- Nb2 O8 Ta1 V1 (space group P-1, no. 2): DFT (PBE) density of states within about 0.4 eV of the Fermi energy 0.477 states/eV per atom, spin polarization ratio near the Fermi energy 37.29 %, largest atomic spin magnetic moment 2.072 μB
- Hf2 S3 Se2 Te1 Zr1, 2D sheet: DFT (PBE) E_vac − E_VBM 5.2 eV
- InGa5As6 (space group P1), neutral Ga vacancy (site 4 of 5), 24-atom cell, from the pure elements: DFT (PBE) (remark: doubtful: it includes the strain energy of another functional's geometry) defect formation enthalpy ΔHf 2.6 eV
- Co4 Ge2 Hf1 Si2 Zr1 (space group Amm2, no. 38): MACE-MPA-0 (machine-learned potential) bulk elastic modulus 172 GPa
- Co1 Mn1(11-20) surface (space group P-6m2, no. 187), 7.3 Å thick film: DFT (PBEsol) (remark: doubtful) vacuum work function 4.5 eV
- As1 In5 P4 (space group Cm, no. 8), substitutional S on the P site (site 3 of 4), site fraction 1/12: r2SCAN meta-GGA lattice parameter a 7.342 Å, unit-cell edge length b 4.233 Å, cell parameter along the c axis 17.25 Å, mean dopant–neighbour distance over the 4 closest atoms 2.658 Å, volumetric strain based on volume per atom 1.140 %
- Co2 Pd1(110) surface (space group I4/mmm, no. 139), 5.5 Å thick film: DFT (PBEsol) surface formation energy 2.3 J/m^2
- In3Al2P3As2 (space group Cm), (010) surface, 8.2 Å film: DFT (PBE) E_vac − E_VBM 5.2 eV
- Mg7 O8 Zn1 (space group Cmmm, no. 65), neutral Mg vacancy (site 3 of 3), 32 atoms per supercell, pure elements as reference: PET-OMat-S (machine-learned potential) defect formation enthalpy ΔHf 7.4 eV
- alpha-quartz silicon(IV) oxide(0001) surface, 7.3 Å thick film: DFT (PBE) (remark: doubtful: it includes the strain energy of another functional's geometry) surface formation energy 2.2 J/m^2 [lab value: SiO2 (quartz, P3121): mean surface energy = 0.78 J/m² (powder)]
- cubic CaTiO3 (space group Pm-3m), neutral Ti-on-Ca antisite, 40-atom cell: DFT (PBE) largest atomic spin magnetic moment 1.576 μB
- Ag1 Al1 Li2 (space group F-43m, no. 216), substitutional Pb on the Al site, site fraction 1/8: DFT (PBEsol) energy of substitution -0.1 eV
- alpha-strontium disilicide, substitutional La on the Sr site, site fraction 1/16: DFT (PBEsol) energy of substitution -0.2 eV
- Hf1 S2 Se2 Ti1 (space group P2/m, no. 10), 2D sheet, number of layers: 3: PBE+D3(BJ) vacuum work function 5.5 eV
- Ge3 Ta5 (space group Fmmm, no. 69), neutral Ge vacancy (9-fold site), simulation box of 32 atoms: DFT (PBE) (remark: doubtful: the average over energy may be far from the value at the Fermi level itself, and can even change the other way) density of states within about 0.4 eV of the Fermi energy 0.367 states/eV per atom
- t-elemental selenium, neutral N interstitial, 27 atoms per supercell, pure elements as reference: PBE+D3(BJ) (remark: doubtful) defect formation enthalpy ΔHf 2.9 eV
- HfSSe (space group C2/m), sheet, 1 layer: PBE+D3(BJ) energy of cleavage 0.4 J/m^2
- WZ indium monophosphide(10-10) surface, 14.5 Å thick film: DFT (PBEsol) (remark: doubtful: it includes the strain energy of another functional's geometry) surface formation energy 0.6 J/m^2 [lab value: InP (F-43m): surface energy = 0.86 J/m² (single crystal, (110) face, indentation bend fracture)]
- Mg1 Te2 Zn1 (space group P3m1, no. 156), neutral Te vacancy (next to 4 Zn), 32 atoms per supercell, pure elements as reference: DFT (PBE) defect formation enthalpy ΔHf 2.8 eV
- GeSSe (space group P3m1), sheet, 1 layer: PBEsol+D3 (remark: doubtful) E_vac − E_VBM 5.6 eV
- Ge1 Mo1(001) surface (space group P213, no. 198), 9.9 Å thick film: DFT (PBEsol) surface formation energy 2.0 J/m^2
- Al2 C2 Hf3 W1 (space group P3m1, no. 156): r2SCAN meta-GGA E_f -0.6 eV atom⁻¹
- AgCuSn (space group I4/mmm): DFT (PBEsol) (remark: without LO-TO splitting) highest phonon wavenumber at q = 0 (without LO–TO splitting) 182 1/cm
- Li1 Pd1, (11-20)-oriented slab, around 10 angstroms thick, outermost lithium swapped out for silver: DFT (PBEsol) vacuum work function 4.5 eV